Calculations on the gas-phase dissociative electron attachment e⁻ + RhMeF2 → RhF2 + CH3⁻ with CCSD(T)//ωB97X-D3(BJ) (remark: not checked against measurements) yield a thermodynamic threshold (T = 0 K) of 1.85 eV. With ωB97M-V//ωB97X-D3(BJ), we obtain for gaseous Mg(NMe2)⁺ (triplet, cation of: (dimethylamido)magnesium) (remark: a ground state's spin is unsure) a singlet energy relative to the triplet (without ZPE) of 0.01 eV. With ωB97M-V/C-PCM//B3LYP-D4, we obtain for the aqueous cleavage of the Si-N bond of Si(NH2)(OH)2-N(SiH3)2 (a cluster model of silicon nitride) by water (3 further explicit waters, in pure water, associative path) (remark: this method missed its lab check; in ωB97M-V/SMD it lies below a neighboring minimum, so is no barrier from that side) a Gibbs energy ΔG of transition state 2 (transfer of hydrogen) relative to the infinitely separated reactants at 25 °C of 57.7 kJ/mol and a ΔG‡ for Si-N cleavage with H transfer via TS3 measured from the separated reactants at 25 °C of 56.1 kJ/mol. Calculations on the reaction HfCl4 → HfCl3* + Cl* at a full inhibitor layer of benzotriazole (bound by benzotriazole → C6H5N3*; 2.0 per nm²) on clean tungsten (110) surface (1.48 nm² cell) with r²SCAN+rVV10 (remark: not checked against measurements) yield an apparent activation energy relative to the separated reactants of -1.17 eV, an activation barrier from the adsorbed state of 0.26 eV, a change in transition-state energy due to the inhibitor (inhibited − uninhibited, most favorable site on each) of 1.85 eV and an adsorbed-product state energy with respect to the isolated reactants of -1.96 eV.